Computed values

formula  space group  functional  remark  E_f [eV per atom]
La2PtSi6  Amm2  GGA-PBEsol  -  -0.59
HfPtSi  No. 62  GGA-PBEsol  -  -1.17
ZnPbSSe  No. 156  TPSS  doubtful: it includes the strain energy of another functional's geometry  -0.47
InGaSe₂Te  No. 156  PBEsol+D3(BJ)  doubtful: it includes the strain energy of another functional's geometry  -0.33
Zn₃SSeTe  No. 156  r²SCAN  -  -0.43
HgTiNSb  P3m1  GGA-PBE  -  0.18
WTi₃Si₄  No. 25  PET-OMAD-S (machine-learned potential)  -  -0.47
WCrO₆  No. 225  GGA-PBE  doubtful  -1.67
Ti8Ge7C  F-43m  PET-OMat-S (machine-learned potential)  -  0.31
TiV₃O₈  No. 10  AM05  doubtful: it includes the strain energy of another functional's geometry  -2.48
L12 Ni₃Fe  -  BLYP  doubtful: it includes the strain energy of another functional's geometry  -0.07
ScCoB4  Pbam  GGA-PBE  -  -0.64